Crystal  Space group  Case  Method  Remark  Initial-state Be 1s binding-energy shift with respect to the Be_Al defect with charge -1 [eV]  Final-state contribution to the Be 1s core-level shift relative to Be on the Al site in charge state -1 [eV]
wurtzite AlN  P6$_3$mc, hexagonal  Be–Ge defect pair (Be$_\text{Al}$–Ge$_\text{Al}$), charge 0, atom: Be with 4 N at 1.80 to 1.92 Å, part of the defect  r2SCAN ΔSCF  such values missed their lab check, which had only other elements; functionals differ on Be's initial-state shifts  0.53  0.04